| Compound | Symmetry | System | Theory | Remark | Result |
|---|---|---|---|---|---|
| orthorhombic Ga3Tm4Si | Pmm2, orthorhombic | - | r²SCAN | 4f moments left out; the magnetic order is undecided | magnetic moment 0.11 μB per atom |
| monoclinic CdAg2SiTeSe3 | Cm, monoclinic | - | DD-r2SCANH with spin-orbit coupling | - | calculated band gap 1.39 eV |
| Zr2Cu2Si3 | P4/nmm | (114) surface | r²SCAN | - | surface energy 1.71 J/m² |
| Er3Cu3Sb4 | I-43d | - | r²SCAN | - | density 9.17 g/cm³; energy above competing phases -2 meV/atom |
| Cu2Al3 | P-3m1 | - | r²SCAN | - | shear modulus 65 GPa; Young's modulus 165 GPa |
| cubic Zn2Ge3O8 | P4332, cubic | - | the study of doping limits (r2SCAN, against HSE06's band edges) | - | n-type doping limit below the conduction-band bottom -0.18 eV; p-type doping limit above the valence-band top 2.30 eV |
| tetragonal Cu2Nb3 | I4/mmm, tetragonal | (0 0 1) facet | PBEsol | - | surface energy 2.18 J/m² |
| rhombohedral Bi3ErO6 | R-3, rhombohedral | (11-20) facet | r²SCAN | - | surface energy 0.24 J/m² |